Simulation summary

monoclinic ZrO2 in P21/c, interstitial H next to interstitial H, charge +1, spin 1/2, about C1 symmetry, nucleus: Zr with 7 O at 2.05 to 2.29 Å, 3.32 Å from the atom with the most spin
functional: PBEsol on HSE06 geometries
remark: hardly checked against measurements for such a metal; this charge is never the stable one; the orbital term is left out, and may be large; the isotropic part lacks core polarization
axial hyperfine parameter b of ⁹¹Zr (defined by A∥ = a + 2b): -1.62 MHz